First-principles data

compound, system, theory, remark, average interatomic distance in the bonds that stretch [angstrom]
α-cristobalite SiO2(101) with 4.9 single silanols per nm², "band of the symmetric C-H stretch of CH3 bonded to Al (4 modes per cell) at the reacting site after the step O-SiMe3* + Al2Me6 → O-Al2Me5* + SiMe4 (earlier: SiMe3(NMe2) binds at O-H and loses NMe2 as HNMe2), 1.6 nm² cell", GGA-PBEsol, the product may have lower forms, 1.107